Formula & Space group & Case & Method & Remark & Result \\
\hline
Ir(111) (clean surface) & - & N atom (bonded to 2 C and Ta; N-C 1.45 Å, N-Ta 2.08 Å) of intact adsorbed Ta(NMe2)5, adsorption density 0.98 nm⁻² & r²SCAN ΔSCF on r²SCAN+rVV10 geometries & not checked against measurements; partly dissociated, with a bond stretched by over 18%; the hole is probably overscreened in this small cell; a charge-transfer final state, so the main line may lie higher & core-level N 1s binding-energy shift (relative to N bonded to 2 C and Ta in gaseous Ta(NMe2)5, a mean over 5 such atoms, after adding the adsorbate-free surface's work function) 0.29 eV; final-state (screening) part of the N 1s shift (relative to N bonded to 2 C and Ta in gaseous Ta(NMe2)5, a mean over 5 such atoms, after adding the adsorbate-free surface's work function) -1.72 eV \\
rutile germania & P4$_2$/mnm, tetragonal & Zn atom occupying a Ge lattice site (Zn$_\text{Ge}$), charge 0, spin 1, about Cs symmetry, nucleus: Zn with 6 O at 1.94 to 2.09 Å, part of the defect, 2.09 Å from the atom with the most spin & DD-PBE0 on HSE06 geometries & - & eQV_zz/h (⁶⁷Zn) 36.5 MHz; Voronoi spin population of the atom 0.165 electrons \\
OH-terminated anatase TiO$_2$(001) (4.7 terminal OH nm⁻²) & - & surface O atom (bonded to Ti, and to Al of the adsorbate; accepting an H bond from O; 0.1 Å below the adsorbate-free surface's top heavy atom) beside the adsorbed product of the step O-H* + AlMe3 → O-AlMe2* + CH4, adsorption density 0.78 nm⁻² & r²SCAN on r²SCAN+rVV10 geometries & the real surface's full reconstruction is left out; the product may have lower forms & Bader atomic charge q(O) in the electronic ground state -1.27 e; QTAIM charge of O in the presence of the core hole, including the hole's charge -0.79 e \\
Ga-Zn-O in the amorphous phase (Ga:Zn at. ratio 1:2) & - & O atom (neighbours Ga at 1.93 Å (which has 4 O), Ga at 1.93 Å (4 O), Zn at 2.08 Å (3 O), Zn at 2.23 Å (4 O); 4.88 Å from the defect) at an O vacancy holding one H (charge 0; as H on metal; the missing O was bonded to 1 Ga and 3 Zn; nearest metals Ga at 1.7 Å, Zn at 2.0 Å, Zn at 2.8 Å, Zn at 3.1 Å and Ga at 3.5 Å) & LAK on r²SCAN geometries & a learned potential made the glass; the structure isn't a minimum in HSE06; it may ionize in a larger cell; this form is never the stable one in HSE06 & s-orbital spin population in the atom's PAW sphere 0.010 electrons; p-projected spin density integrated over the atomic PAW sphere 0.037 electrons \\